First-principles data

compound	symmetry	theory	remark	E_f [eV atom⁻¹]
cubic Ba2ZrTiO6	Fm-3m	SevenNet-l3i5 (machine-learned potential)	-	-3.2
tetragonal LaSi2NbO8	I-4m2	r2SCAN+rVV10	-	-3.1
W2Se3Te	Pmc21	DFT (r2SCAN)	doubtful: it includes the strain energy of another functional's geometry	-0.5
monoclinic Mg2Cd2Zn2SO5	Cm	PBE+D3(BJ)	-	-1.5